pristine Cu(100), ordered monolayer of the carboxylic acid C12H24O2 (R-COOH → RCOO* + ½ H2, R = undecyl) | optB88-vdW on rev-vdW-DF2 geometries (remark: not checked against measurements; a small difference, which magnifies errors) | reaction energy per added molecule (on going from 3.94 to 4.51 per nm², negative if favourable) -2.2 eV | reaction energy per added molecule (on going from 4.51 to 5.26 per nm², negative if favourable) -2.5 eV
clean TiN(100) surface, inhibitor layer of butanethiol (bound by BuSH → C4H9S* + ½ H2), lateral cell area: 1.78 nm² | optB88-vdW//r²SCAN+rVV10 (remark: r2SCAN+rVV10 missed its lab check on layers' densities and losses; its electronic state is in doubt) | reaction energy per added molecule (from 3.9 to 4.5 per nm²) -1.64 eV | reaction energy per added molecule (from 4.5 to 5 per nm²) -1.45 eV | reaction energy per added molecule (from 5 to 5.6 per nm²) -1.04 eV | reaction energy per added molecule (from 5.6 to 6.2 per nm²) -0.32 eV
amorphous Al2O3 with 7.2 OH per nm², inhibitor layer of HCOOH (bound by HCOOH + OH* → CHO2* + H2O), 1.11 nm² cell | rev-vdW-DF2//r²SCAN+rVV10 (remark: r2SCAN+rVV10 missed its lab check on layers' densities and losses; one patch of a glass that a learned potential made; sensitive to the site; the slab has a lower form) | reaction energy per added molecule (from 0 to 0.9 per nm²) -0.60 eV | reaction energy per added molecule (from 0.9 to 1.8 per nm²) -0.69 eV | reaction energy per added molecule (from 1.8 to 2.7 per nm²) -0.04 eV | reaction energy per added molecule (from 2.7 to 3.6 per nm²) -0.33 eV | reaction energy per added molecule (from 3.6 to 4.5 per nm²) 0.05 eV | reaction energy per added molecule (from 4.5 to 5.4 per nm²) 0.53 eV
bare Mo(110) surface, inhibitor layer of diethyl sulfide (bound by Et2S → C2H5S* + C2H5*), lateral cell area: 1.54 nm² | rev-vdW-DF2//r²SCAN+rVV10 (remark: r2SCAN+rVV10 missed its lab check on layers' densities and losses) | reaction energy per added molecule (from 0 to 0.7 per nm²) -3.54 eV | reaction energy per added molecule (from 0.7 to 1.3 per nm²) -3.39 eV | reaction energy per added molecule (from 1.3 to 2 per nm²) -3.09 eV | reaction energy per added molecule (from 2 to 2.6 per nm²) -2.64 eV | reaction energy per added molecule (from 2.6 to 3.3 per nm²) -1.04 eV
clean (101) facet of anatase-phase TiO2, ordered monolayer of the carboxylic acid C13H10O2 (R-COOH → RCOO* + H*, R = biphenyl-4-yl, H* on a surface anion) | BEEF-vdW on rev-vdW-DF2 geometries (remark: not checked against measurements; a small difference, which magnifies errors; at one density or more, protons moved, so the layer isn't quite the equation's product) | reaction energy per added molecule (on going from 2.58 to 3.45 per nm², negative if favourable) -1.9 eV | reaction energy per added molecule (on going from 3.45 to 5.17 per nm², negative if favourable) 1.0 eV
pristine Cu2O(111), ordered monolayer of the amine C10H6F17N (R-NH2 → RNH2*, R = 1H,1H,2H,2H-perfluorodecyl) | BEEF-vdW on rev-vdW-DF2 geometries (remark: not checked against measurements; a non-stoichiometric surface may be more stable; a small difference, which magnifies errors; at one density or more, includes a rearrangement of the surface) | reaction energy per added molecule (on going from 2.15 to 3.23 per nm², negative if favourable) -2.6 eV
bare Co(0001), inhibitor layer of acetic acid (bound by AcOH → C2H3O2* + ½ H2), 1.47 nm² cell | optB88-vdW//r²SCAN+rVV10 (remark: r2SCAN+rVV10 missed its lab check on layers' densities and losses) | reaction energy per added molecule (from 0 to 0.7 per nm²) -0.98 eV | reaction energy per added molecule (from 0.7 to 1.4 per nm²) -1.08 eV | reaction energy per added molecule (from 1.4 to 2 per nm²) -1.15 eV | reaction energy per added molecule (from 2 to 2.7 per nm²) -1.09 eV | reaction energy per added molecule (from 2.7 to 4.1 per nm²) -1.12 eV | reaction energy per added molecule (from 4.1 to 4.8 per nm²) -1.29 eV
bare monoclinic WO3(001), ordered monolayer of the phosphonic acid C6H7O3P (R-PO(OH)2 → RPO3H* + H*, R = phenyl, H* on a surface anion) | r²SCAN+rVV10 on rev-vdW-DF2 geometries (remark: not checked against measurements; a small difference, which magnifies errors; at one density or more, protons moved, so the layer isn't quite the equation's product) | reaction energy per added molecule (on going from 1.84 to 3.69 per nm², negative if favourable) -2.4 eV
bare W(110), inhibitor layer of butanoic acid (bound by nPrCOOH → C4H7O* + O* + ½ H2), 1.48 nm² cell | rev-vdW-DF2//r²SCAN+rVV10 (remark: r2SCAN+rVV10 missed its lab check on layers' densities and losses; the first product reacted further) | reaction energy per added molecule (from 4 to 4.7 per nm²) -1.61 eV
bare monoclinic HfO2(001), ordered monolayer of the sulfonic acid C8H18O3S (R-SO3H → RSO3* + H*, R = octyl, H* on a surface anion) | rev-vdW-DF2 (remark: not checked against measurements; a small difference, which magnifies errors; at one density or more, includes a rearrangement of the surface) | reaction energy per added molecule (on going from 2.53 to 3.79 per nm², negative if favourable) -3.2 eV
bare Ru(0001) surface, inhibitor layer of butanal (bound by butanal → C4H7O* + ½ H2), lateral cell area: 1.57 nm² | rev-vdW-DF2//r²SCAN+rVV10 (remark: r2SCAN+rVV10 missed its lab check on layers' densities and losses) | reaction energy per added molecule (from 3.8 to 4.4 per nm²) 0.11 eV
amorphous SiO2 with 4.1 OH/nm², inhibitor layer of hexanethiol (bound by HexSH + OH* → C6H13S* + H2O), lateral cell area: 1.45 nm² | ωB97M-V//r²SCAN+rVV10 (remark: r2SCAN+rVV10 missed its lab check on layers' densities and losses; one patch of a glass that a learned potential made; the full layer is unfavourable at 200 °C and 100 Pa; the slab has a lower form; this layer may not form) | reaction energy per added molecule (from 2.8 to 3.4 per nm²) 0.21 eV | reaction energy per added molecule (from 3.4 to 4.1 per nm²) 0.89 eV
amorphous Ta2O5 with 4.7 OH/nm², inhibitor layer of aniline (bound by aniline + OH* → C6H6N* + H2O), lateral cell area: 1.27 nm² | HSE06-D3(BJ)//r²SCAN+rVV10 (remark: r2SCAN+rVV10 missed its lab check on layers' densities and losses; one patch of a glass that a learned potential made; the full layer is unfavourable at 200 °C and 100 Pa; the slab has a lower form) | reaction energy per added molecule (from 3.1 to 3.9 per nm²) 0.19 eV